Computed values

transition-state theory on rev-vdW-DF2//r²SCAN+rVV10 gives the reaction Ru(EtCp)2 → C14H17Ru* + H* (by C-H scission, on the surface's metal atoms; Ru(EtCp)2 = bis(ethylcyclopentadienyl)ruthenium) at a full inhibitor layer of aniline (bound by aniline → C6H6N* + ½ H2; 3.5 per nm²), less one molecule per cell, on W(110), with half a layer of O in threefold hollows (2×1) (1.70 nm² cell, gas at 10 Pa) (remark: not checked against measurements; assumes that the H is carried off; with estimated vibrations) a log10 of the site-normalized net reaction rate in s⁻¹ at 150 °C, with competing channels neglected of -4.2, a log10 of the site-normalized net reaction rate in s⁻¹ at 250 °C, with competing channels neglected of -3.6 and a log10 of the site-normalized net reaction rate in s⁻¹ at 350 °C, with competing channels neglected of -3.2.

transition-state theory on HSE06-D3(BJ)//r²SCAN+rVV10 gives the reaction MoH(MeCp)(CO)(NO)* + H2 → MoH2(CO)(NO)* + MeCpH on Si(100)-(2×1), with one H on each dimer atom, carrying the product of Mo(MeCp)(CO)2(NO) → Mo(MeCp)(CO)(NO)* + CO (1.18 nm² cell, gas at 10 Pa) (remark: not checked against measurements; a lower path may exist; other bonds change too; the product can fall back, so it assumes a further step that takes 1 s) a log10 of the site-normalized net reaction rate in s⁻¹ at 150 °C, with competing channels neglected of -28.4, a log10 of the site-normalized net reaction rate in s⁻¹ at 250 °C, with competing channels neglected of -21.7, a log10 of the site-normalized net reaction rate in s⁻¹ at 350 °C, with competing channels neglected of -17.1 and a log10 of the site-normalized net reaction rate in s⁻¹ at 450 °C, with competing channels neglected of -13.7.

transition-state theory on optB88-vdW//r²SCAN+rVV10 gives the reaction Ru(tmm)(CO)3 → C7H5O3Ru* + H* (by C-H scission; Ru(tmm)(CO)3 = tricarbonyl(trimethylenemethane)ruthenium) at a full inhibitor layer of (3-aminopropyl)triethoxysilane (bound by APTES → SiC9H22NO3* + ½ H2; 1.3 per nm²) on bare Ru(0001) (1.57 nm² cell, gas at 10 Pa) (remark: not checked against measurements; assumes that the H is carried off; with estimated vibrations) a log10 of the site-normalized net reaction rate in s⁻¹ at 150 °C, with competing channels neglected of 0.1, a log10 of the site-normalized net reaction rate in s⁻¹ at 250 °C, with competing channels neglected of -0.2 and a log10 of the site-normalized net reaction rate in s⁻¹ at 350 °C, with competing channels neglected of -0.3.

transition-state theory on optB88-vdW//r²SCAN+rVV10 predicts that the reaction [C12H28NSi]* + MoCl5 → Cl* + [C12H28NSi]MoCl4* at a full inhibitor layer of (dimethylamino)dimethyl(octyl)silane (bound by SiMe2(nOct)(NMe2) → SiC12H28N* + ½ H2; 2.6 per nm²) on bare Mo(110) (1.54 nm² cell, gas at 10 Pa) (remark: not checked against measurements; each molecule is taken to wait as the bound ion; from a constrained structure, not a true saddle; the adsorbed precursor is ionized, so this holds only at about one per cell; the product can fall back, so it assumes a further step that takes 1 s; the top may be a constrained point on the way into the layer; with estimated vibrations) has a log10 of the site-normalized net reaction rate in s⁻¹ at 250 °C, with competing channels neglected of -9.3, a log10 of the site-normalized net reaction rate in s⁻¹ at 400 °C, with competing channels neglected of -7.5 and a log10 of the site-normalized net reaction rate in s⁻¹ at 550 °C, with competing channels neglected of -6.4.

transition-state theory on rev-vdW-DF2//r²SCAN+rVV10 predicts that the reaction Ru(acac)2(CO)2 → C12H13O6Ru* + H* (by C-H scission, with the H going to the surface's N; Ru(acac)2(CO)2 = bis(acetylacetonato)dicarbonylruthenium) at a full inhibitor layer of aniline (bound by aniline → C6H6N* + ½ H2; 4.5 per nm²), less one molecule per cell, on clean TiN(100) (1.78 nm² slab cell, gas phase at 10 Pa) (remark: not checked against measurements; an unconfirmed saddle; the product can fall back, so it assumes a further step that takes 1 s; with estimated vibrations) has a log10 of the site-normalized net reaction rate in s⁻¹ at 150 °C, with competing channels neglected of -33.5, a log10 of the site-normalized net reaction rate in s⁻¹ at 250 °C, with competing channels neglected of -30.7 and a log10 of the site-normalized net reaction rate in s⁻¹ at 350 °C, with competing channels neglected of -28.7.

transition-state theory on ωB97M-V//r²SCAN+rVV10 predicts that the reaction HfCp(NMe2)3 → HfCp(NMe2)3* (between the inhibitors; HfCp(NMe2)3 = (cyclopentadienyl)tris(dimethylamido)hafnium) at a full inhibitor layer of 1,3-dimethylimidazol-2-ylidene (bound by IMe + H* → C5H9N2*; 0.8 per nm²) on amorphous HfO2 with 6.7 OH per nm² (1.19 nm² cell, gas at 10 Pa) (remark: not checked against measurements; from a constrained structure, not a true saddle; one patch of a glass that a learned potential made; the product can fall back, so it assumes a further step that takes 1 s; the top may be a constrained point on the way into the layer; with estimated vibrations) has a log10 of the site-normalized net reaction rate in s⁻¹ at 250 °C, with competing channels neglected of 0.7 and a log10 of the site-normalized net reaction rate in s⁻¹ at 350 °C, with competing channels neglected of -2.5.

transition-state theory on HSE06-D3(BJ)//r²SCAN+rVV10 predicts that the reaction [C7H18NO2Si]* + Ru(tmm)(CO)3 → [C7H18NO2Si]Ru(tmm)(CO)2* + CO (Ru(tmm)(CO)3 = tricarbonyl(trimethylenemethane)ruthenium) at a full inhibitor layer of (3-aminopropyl)triethoxysilane (bound by APTES + H* → SiC7H18NO2* + C2H6O; 0.7 per nm²) on SiOCH, modeled as methylated amorphous SiO2 with 2.8 Si-CH3 and 1.4 OH per nm² (1.45 nm² slab cell, gas phase at 10 Pa) (remark: not checked against measurements; an unconfirmed saddle; one patch of a glass that a learned potential made; the slab may have a lower form; with estimated vibrations) has a log10 of the site-normalized net reaction rate in s⁻¹ at 150 °C, with competing channels neglected of -16.1, a log10 of the site-normalized net reaction rate in s⁻¹ at 250 °C, with competing channels neglected of -13.2 and a log10 of the site-normalized net reaction rate in s⁻¹ at 350 °C, with competing channels neglected of -11.1.

transition-state theory on ωB97M-V//r²SCAN+rVV10 predicts that the reaction O-H* + ZnEt2 → O-ZnEt* + C2H6 (ZnEt2 = diethylzinc) at a full inhibitor layer of aniline (bound by aniline + OH* → C6H6N* + H2O; 4.5 per nm²), less one molecule per cell, on amorphous Al2O3 with 7.2 OH/nm² (1.11 nm² slab cell, gas phase at 10 Pa) (remark: not checked against measurements; crowded by its periodic images; one patch of a glass that a learned potential made; the slab has a lower form; with estimated vibrations) has a log10 of the site-normalized net reaction rate in s⁻¹ at 150 °C, with competing channels neglected of -5.0, a log10 of the site-normalized net reaction rate in s⁻¹ at 250 °C, with competing channels neglected of -4.4 and a log10 of the site-normalized net reaction rate in s⁻¹ at 350 °C, with competing channels neglected of -4.0.

transition-state theory on HSE06-D3(BJ)//r²SCAN+rVV10 gives the reaction Ru(C5H5)(CO)2* + H2 → RuH(CO)2* + CpH on amorphous WO3 with 4.1 OH per nm² (a model of tungsten's native oxide), carrying the product of O-H* + RuCpEt(CO)2 → O-Ru(C5H5)(CO)2* + C2H6 (1.46 nm² slab cell, gas phase at 10 Pa) (remark: not checked against measurements; a lower path may exist; one patch of a glass that a learned potential made; other bonds change too; the precursor's own reaction is doubtful) a log10 of the site-normalized net reaction rate in s⁻¹ at 150 °C, with competing channels neglected of -16.8, a log10 of the site-normalized net reaction rate in s⁻¹ at 250 °C, with competing channels neglected of -12.6, a log10 of the site-normalized net reaction rate in s⁻¹ at 350 °C, with competing channels neglected of -9.8 and a log10 of the site-normalized net reaction rate in s⁻¹ at 450 °C, with competing channels neglected of -7.7.

transition-state theory on optB88-vdW//r²SCAN+rVV10 predicts that the reaction C2H3O2* → C2H2O + HO* at a full inhibitor layer of acetic acid (bound by AcOH → C2H3O2* + ½ H2; 7.2 per nm²) on bare (111) face of platinum (1.67 nm² surface unit cell) (remark: r2SCAN+rVV10 missed its lab check on layers' densities and losses; a higher saddle may lie on the way; faster ways of decomposing weren't searched; other bonds change too; the product can fall back, so it assumes a further step that takes 1 s; the products may lie far above their lowest places; the saddle may be that of another motion; with estimated vibrations) has a log10 of the site-normalized net reaction rate in s⁻¹ at 150 °C, with competing channels neglected of -25.0, a log10 of the site-normalized net reaction rate in s⁻¹ at 250 °C, with competing channels neglected of -17.7, a log10 of the site-normalized net reaction rate in s⁻¹ at 350 °C, with competing channels neglected of -13.6 and a log10 of the site-normalized net reaction rate in s⁻¹ at 450 °C, with competing channels neglected of -11.7.

transition-state theory on rev-vdW-DF2//r²SCAN+rVV10 predicts that the reaction Ru(tmm)(CO)3 → Ru(tmm)(CO)2* + CO* (Ru(tmm)(CO)3 = tricarbonyl(trimethylenemethane)ruthenium) at a full inhibitor layer of 1,3-diisopropylimidazol-2-ylidene (bound by IiPr → IiPr*; 1.3 per nm²) on bare (111) face of copper (1.48 nm² slab cell, gas phase at 10 Pa) (remark: not checked against measurements; from a constrained structure, not a true saddle; the inhibitors move aside, over an unknown barrier; the product can fall back, so it assumes a further step that takes 1 s; the top may be a constrained point on the way into the layer; with estimated vibrations) has a log10 of the site-normalized net reaction rate in s⁻¹ at 150 °C, with competing channels neglected of -12.8, a log10 of the site-normalized net reaction rate in s⁻¹ at 250 °C, with competing channels neglected of -12.9 and a log10 of the site-normalized net reaction rate in s⁻¹ at 350 °C, with competing channels neglected of -12.9.

transition-state theory on rev-vdW-DF2//r²SCAN+rVV10 predicts that the reaction [C4H10O3P]* + Ru(tmm)(CO)3 → [C4H10O3P]Ru(tmm)(CO)2* + CO (Ru(tmm)(CO)3 = tricarbonyl(trimethylenemethane)ruthenium) at a full inhibitor layer of butylphosphonic acid (bound by BuPO3H2 + OH* → PC4H10O3* + H2O; 3.4 per nm²) on OH-terminated a-MoO3 (4.1 OH/nm²) as a model for molybdenum native oxide (1.46 nm² slab cell, gas phase at 10 Pa) (remark: not checked against measurements; an unconfirmed saddle; one patch of a glass that a learned potential made; with estimated vibrations) has a log10 of the site-normalized net reaction rate in s⁻¹ at 150 °C, with competing channels neglected of -17.3, a log10 of the site-normalized net reaction rate in s⁻¹ at 250 °C, with competing channels neglected of -13.9 and a log10 of the site-normalized net reaction rate in s⁻¹ at 350 °C, with competing channels neglected of -11.6.

transition-state theory on optB88-vdW//r²SCAN+rVV10 gives the reaction Ru(PhEt)* + H2 → RuH(PhEt·H)* on amorphous Si3N4 with 4.3 NH2 and 4.3 NH per nm², carrying the product of Ru(PhEt)(Et-chd) → Ru(PhEt)* + Et-chd (1.16 nm² slab cell, gas phase at 10 Pa) (remark: not checked against measurements; a lower path may exist; a spin crossing wasn't calculated; includes a rearrangement of the surface; its edge-sharing tetrahedra may be unusually reactive; its electronic state is in doubt; one patch of a glass that a learned potential made; the path runs on past a lower product; the precursor's own reaction is doubtful; the product can fall back, so it assumes a further step that takes 1 s; the reference surface relaxed to a lower form; the slab has a lower form; the surface rearranged as it relaxed) a log10 of the site-normalized net reaction rate in s⁻¹ at 150 °C, with competing channels neglected of -8.4, a log10 of the site-normalized net reaction rate in s⁻¹ at 250 °C, with competing channels neglected of -6.7, a log10 of the site-normalized net reaction rate in s⁻¹ at 350 °C, with competing channels neglected of -5.6 and a log10 of the site-normalized net reaction rate in s⁻¹ at 450 °C, with competing channels neglected of -5.4.

transition-state theory on HSE06-D3(BJ)//r²SCAN+rVV10 predicts that the reaction Ru(chd)(CO)2* + H2 → Ru(chd)(CO)2(H2) (which leaves the surface) on hydroxylated monoclinic ZrO2(-111), with 4.5 bridging OH per nm², carrying the product of Ru(chd)(CO)3 → Ru(chd)(CO)2* + CO (1.33 nm² cell, gas at 10 Pa) (remark: not checked against measurements) has a log10 of the site-normalized net reaction rate in s⁻¹ at 150 °C, with competing channels neglected of -4.6, a log10 of the site-normalized net reaction rate in s⁻¹ at 250 °C, with competing channels neglected of -2.9, a log10 of the site-normalized net reaction rate in s⁻¹ at 350 °C, with competing channels neglected of -1.7 and a log10 of the site-normalized net reaction rate in s⁻¹ at 450 °C, with competing channels neglected of -0.9.